Simulation summary

We ran r²SCAN on monoclinic Pd$_{8}$AuIn$_{2}$ (space group #12) and found that its incompressibility is 159 GPa. We ran r²SCAN on monoclinic La$_{3}$Mg$_{2}$In$_{4}$ (space group #12) and found that its Re ε$_{r}$ at 633 nm wavelength is 0.69 and its ε″(633 nm) is 21. When hexagonal BiTeI (space group #186) is calculated with r2SCAN+rVV10, the principal component of the electric field gradient at the iodine site is 12.6 ×10²¹ V/m², the EFG asymmetry (I) is 0.00, the modulus of the iodine nuclear quadrupole coupling e²Qq/h is 210 MHz and the highest-frequency I NQR line is 63.0 MHz. We ran r²SCAN on Zr2MoB2 (space group P4/mbm) and found that its ⟨q$_{Bader}$⟩(Zr) is 1.52 e, its ⟨q$_{Bader}$⟩(Mo) is -0.33 e and its ⟨q$_{Bader}$⟩(B) is -1.36 e. When Au2O(SeO3)2 (space group Pba2) is calculated with r2SCAN+rVV10, the electron effective mass is 1.10 m0. We ran r2SCAN+rVV10 on C4H10BaN8O6 (space group P-1) and found that its 24 component of the elastic stiffness tensor in Voigt notation is -2.6 GPa, its 25 component of the elastic stiffness tensor in Voigt notation is 4.4 GPa, its 26 component of the elastic stiffness tensor in Voigt notation is -14.9 GPa, its 34 component of the elastic stiffness tensor in Voigt notation is -0.1 GPa, its 35 component of the elastic stiffness tensor in Voigt notation is 18.1 GPa and its 36 component of the elastic stiffness tensor in Voigt notation is 2.2 GPa. When tetragonal Ca$_{2}$Au$_{4}$ZnGe$_{3}$ (space group #115) is calculated with r²SCAN, the width of the hyperbolic frequency range is 0.00 eV and the average imaginary part of the interband relative permittivity (800–2500 nm) is 31. We ran r²SCAN on ScPt2Cu (space group Pmmm) and found that its Sc 3d PDOS at E$_{F}$ (states/eV/Sc atom) is 0.28, its Pt 5d PDOS at E$_{F}$ (states/eV/Pt atom) is 0.18 and its Cu 3d PDOS at E$_{F}$ (states/eV/Cu atom) is 0.078. When orthorhombic Hg$_{4}$SeS$_{3}$ (space group #31) is calculated with r2SCAN+rVV10, the shear modulus G is 12.7 GPa, the tensile modulus is 35.4 GPa, the Poisson ratio is 0.40, the theoretical density is 7.68 g/cc, the modulus of hydrostatic compression is 56.3 GPa and the elastic anisotropy index Aᵁ is 0.33. We ran r2SCAN+U+rVV10 on monoclinic NaLiVBr$_{6}$ (space group #5) and found that its electron DOS mass m$_{de}$ is 1.7 m0, its CB effective density of states at 300 K is 5.4e+19 per cm³, its energy of the next same-spin conduction band above the lowest conduction band is 0.02 eV, its energy separation to the opposite-spin conduction band minimum is 1.09 eV, its hole effective mass m$_{p}$* is 2.0 m0 and its DOS effective mass m*$_{DOS}$ (holes) is 1.2 m0. When hexagonal Ti$_{3}$Rh$_{2}$Au$_{3}$ (space group #189) is calculated with r²SCAN, the 11 component of the elastic stiffness tensor in Voigt notation is 286 GPa, the 12 component of the elastic stiffness tensor in Voigt notation is 144 GPa, the 13 component of the elastic stiffness tensor in Voigt notation is 116 GPa, the 33 component of the elastic stiffness tensor in Voigt notation is 253 GPa and the 44 component of the elastic stiffness tensor in Voigt notation is 57.1 GPa. When orthorhombic YAg$_{2}$Al$_{5}$ (space group #71) is calculated with r²SCAN, the L* (CIELAB colour) is 84, the a* (CIELAB colour) is -1, the CIE b* is -2 and the colour coordinate C* (CIELAB) is 2. We ran r2SCAN+rVV10 on Sr6IrZn (space group C2/m) and found that its Sr 4d PDOS at E$_{F}$ (states/eV/Sr atom) is 0.61, its Ir 5d PDOS at E$_{F}$ (states/eV/Ir atom) is 0.14 and its Zn 3d PDOS at E$_{F}$ (states/eV/Zn atom) is 0.002. We ran r²SCAN on Sr2CePaO6 (space group P21/c) and found that its enthalpy of formation is -3.58 eV atom⁻¹. When Al2AsSe4 (space group P4/nnc) is calculated with r2SCAN+rVV10, the enthalpy of formation is -0.70 eV atom⁻¹. When Mn₂Co₂NiIrAl₂ (space group P4̄m2, tetragonal) is calculated with r²SCAN, the 5d-projected electron count per Ir site in the occupied bands is 8.2, the band center ε_5d − E$_{F}$ of occupied Ir states is -3.31 eV, the 3p-projected electron count per Al site in the occupied bands is 2.6 and the band center ε_3p − E$_{F}$ of occupied Al states is -3.76 eV. When orthorhombic CoZnSn (space group #62) is calculated with r²SCAN, the intraband plasma frequency is 3.04 eV, the rms Fermi velocity ⟨v_F²⟩^(1/2) is 3.27 ×10⁵ m/s, the ρ·λ is 19.0 ×10⁻¹⁶ Ω m², the ħω_p,min is 2.41 eV, the ħω_p (max) is 3.96 eV and the product of bulk resistivity and mean free path (ρ$_{0λ}$) along the optimal axis is 11.2 ×10⁻¹⁶ Ω m². We ran r²SCAN on AgZn2In2 (space group C2/c) and found that its Im ε$_{inter}$ at ħω = 0.5 eV is 106, its Im ε$_{inter}$ at ħω = 0.75 eV is 82, its Im ε$_{inter}$ at ħω = 1 eV is 59, its Im ε$_{inter}$ at ħω = 1.25 eV is 43, its Im ε$_{inter}$ at ħω = 1.5 eV is 34 and its Im ε$_{inter}$ at ħω = 2 eV is 21. We ran r2SCAN+rVV10 on triclinic C$_{12}$H$_{32}$Cl$_{2}$CuN$_{4}$O$_{8}$ (space group #2) and found that its enthalpy of formation is -0.20 eV atom⁻¹. We ran r2SCAN+U on orthorhombic MnGaO$_{3}$ (space group #63) and found that its electron m* (∥ a) is 0.84 m0, its effective electron mass in the c direction is 1.4 m0 and its m$_{e}$* along b is 7.2 m0. When monoclinic KUOS$_{2}$ (space group #11) is calculated with HSE06, the computed band gap is 3.00 eV. When orthorhombic Ti$_{6}$FeCo$_{5}$ (space group #65) is calculated with r²SCAN, the Ti 3d PDOS at E$_{F}$ (states/eV/Ti atom) is 0.68, the Fe 3d PDOS at E$_{F}$ (states/eV/Fe atom) is 0.27 and the Co 3d PDOS at E$_{F}$ (states/eV/Co atom) is 0.20. When monoclinic KN$_{2}$ (space group #12) is calculated with r²SCAN, the enthalpy of formation is -0.21 eV atom⁻¹. We ran r²SCAN on Sc2Nb3Ge4 (space group P21/c) and found that its ⟨q$_{Bader}$⟩(Sc) is 1.51 e, its ⟨q$_{Bader}$⟩(Nb) is 0.77 e and its ⟨q$_{Bader}$⟩(Ge) is -1.33 e. We ran r2SCAN+U on orthorhombic GeV$_{2}$O$_{4}$F$_{2}$ (space group #62) and found that its 4s-projected electron count per Ge site in the occupied bands is 0.5, its barycentre of the filled part of the Ge 4s band referenced to the valence band edge E$_{v}$ is -8.91 eV, its 4p-projected electron count per Ge site in the occupied bands is 0.9, its barycentre of the filled part of the Ge 4p band referenced to the valence band edge E$_{v}$ is -5.93 eV, its 3d-projected electron count per V site in the occupied bands is 3.0 and its barycentre of the filled part of the V 3d band referenced to the valence band edge E$_{v}$ is -2.35 eV. When hexagonal MoFeP$_{2}$ (space group #194) is calculated with r²SCAN, the mean Fe spin magnetic moment including the spin polarization it induces is 1.69 μ_B. When tetragonal Co$_{2}$FeSi (space group #123) is calculated with r²SCAN, the volume is 11.0 Å³ per atom. When trigonal ScMg$_{2}$Au$_{3}$ (space group #164) is calculated with r²SCAN, the incompressibility is 100 GPa. We ran r²SCAN on orthorhombic MnTh$_{2}$N$_{3}$ (space group #71) and found that its electronic DOS at the Fermi energy is 0.25 per eV per atom. We ran r²SCAN on TiNbVZn (space group P4mm) and found that its reflectivity at 450 nm is 55 %, its reflectivity at 550 nm is 52 %, its reflectivity at 633 nm is 55 % and its reflectivity at 650 nm is 56 %. We ran r²SCAN on orthorhombic RhGaGe (space group #46) and found that its computed band gap is 0.00 eV. We ran r2SCAN+rVV10 on orthorhombic C$_{6}$H$_{6}$N$_{4}$NiS$_{2}$ (space group #19) and found that its depth of the opposite-spin VBM below the overall VBM is 0.10 eV and its opposite-spin CBM relative to the overall CBM is 2.06 eV.